## AsF (P1, triclinic)
r²SCAN+rVV10 results
net moment: 0.00 μB per atom

## Zr2Mn5Sn3 (Pmm2, orthorhombic)
DFT-r2SCAN results
remark: the magnetic order is undecided
net moment: 0.38 μB per atom

## Cs2NiO3 (Cmce, orthorhombic)
DFT-r2SCAN results
net moment: 0.00 μB per atom

## Sr3GaO2 (I4mm, tetragonal)
DFT-r2SCAN results
net moment: 0.00 μB per atom

## TiGeNbTe4 (Pm, monoclinic)
r²SCAN+rVV10 results
net moment: 0.00 μB per atom

## PbMgO(CO3) (Pnma, orthorhombic)
DFT-HSE06 results
net moment: 0.00 μB per atom

## Ta7B2 (Cmmm, orthorhombic)
DFT-r2SCAN results
net moment: 0.00 μB per atom

## CdZn2TeSe2 (Cmc21, orthorhombic)
r²SCAN+rVV10 results
net moment: 0.00 μB per atom

## La2PdIrO6 (Pnma, orthorhombic)
DFT-r2SCAN results
net moment: 0.00 μB per atom

## CuMgOF2 (P63/mmc, hexagonal)
DFT-r2SCAN results
remark: the magnetic order is undecided
net moment: 0.05 μB per atom

## Zr4V3CrAs4 (Pm, monoclinic)
DFT-r2SCAN results
net moment: 0.08 μB per atom

## HfSiF8 (Cccm, orthorhombic)
r²SCAN+rVV10 results
net moment: 0.00 μB per atom

## LaVF7 (P21/c, monoclinic)
r²SCAN+U+rVV10 results
remark: the magnetic order is undecided
net moment: 0.11 μB per atom

## Y2CoSnO6 (P21/m, monoclinic)
r²SCAN+U+rVV10 results
net moment: 0.00 μB per atom

## La2WO5(O2) (Pnma, orthorhombic)
r²SCAN+rVV10 results
net moment: 0.00 μB per atom

## SnSi3 (P-3, trigonal)
DFT-r2SCAN results
remark: the magnetic order is undecided
net moment: 0.02 μB per atom